DFT results

We ran SG4 on the TlCdInBr6 (11-20) surface [P312] (7.0 Å film) and found that its electron affinity is 4.01 eV.
We ran DFT (PBEsol) on Os at the Ru position in TiRuFeAl [F-43m] (1 in 8) and found that its substitution energy is 0.32 eV.
We ran DFT (PBEsol) on neutral antisite As on the P sublattice in In4PAsSb2 [P-4m2] (32-atom cell, from the pure elements) and found that its defect formation energy is -0.09 eV.
When LiRhZn [Pm] is calculated with DFT (r2SCAN), the lattice constant a is 2.903 Å, the lattice constant b is 4.134 Å, the lattice constant c is 6.658 Å, the density is 7.463 g/cm³, the mean distance to the nearest neighbour is 2.578 Å and the mean distance from Li to its 14 nearest neighbours is 2.756 Å.
When the (100) surface of Zr6PdIn [I4/mmm] (4.4 Å film) is calculated with WC, the density of states within about 0.2 eV of the Fermi level is 1.276 states/eV per atom.
When NaGeP [P63mc] is calculated with DFT (PBEsol), the energy of formation is -0.30 eV per atom.
When IrRu3O8 [R-3] is calculated with MACE-MPA-0 (machine-learned potential), the shear modulus (Hill average) is 116.2 GPa, the Young's modulus (Hill average) is 305.4 GPa, the highest zone-centre vibration of the computed cell is 558.3 cm⁻¹, the energy of mixing from RuO2 and IrO2 in the Pa-3 structure is -2.897 meV/atom, the Poisson's ratio (Hill average) is 0.314 and the longitudinal speed of sound in a polycrystal is 7.076 km/s.
We ran hybrid DFT (HSE06) on the Y3CuAl3Ge2 (10-10) surface [P-62m] (6.0 Å film) (remark: doubtful: it includes the strain energy of another functional's geometry) and found that its surface energy is 1.18 J/m².
We ran HSEsol+SOC on the Sr2Cu3Al6 (10-10) surface [P-62m] (6.7 Å film) (remark: doubtful: it includes the strain energy of another functional's geometry) and found that its surface energy is 0.96 J/m².
When the MgZr4Rh5 (101) surface [P4/mmm] (12.7 Å film) is calculated with DFT (r2SCAN), the work function is 3.49 eV.
When the Ca4Mg (001) surface [I4/m] (10.0 Å film) is calculated with MEAM (force field), the surface energy is 0.55 J/m².
We ran DFT (PBEsol) on a neutral Fe vacancy defect (site 2 of 2) in HfFe6Ga6 [Immm] (26-atom cell) and found that its density of states within about 0.4 eV of the Fermi level is 0.638 states/eV per atom, its spin polarisation near the Fermi level is -18.81 %, its net spin moment of the cell is 18.29 μB and its largest spin moment on one atom is 1.911 μB.
When the (010) surface of BaIn2Ga [Amm2] (10.1 Å film) is calculated with DFT (PBEsol), the work function is 3.54 eV.
When CoAgAl2 [Fm-3m] is calculated with DFT (r2SCAN), the lattice constant a is 6.011 Å, the density is 6.752 g/cm³, the mean distance to the nearest neighbour is 2.603 Å and the shortest distance between two atoms is 2.603 Å.
When a neutral O self-interstitial in Bi2InO4F [C2/m] (24-atom cell) is calculated with hybrid DFT (HSE06), the largest shift of a host atom is 0.417 Å.
When the BeCdSe2 (100) surface [Pmn21] (11.7 Å film) is calculated with DFT (LDA) (remark: doubtful: it includes the strain energy of another functional's geometry), the surface energy is 0.44 J/m².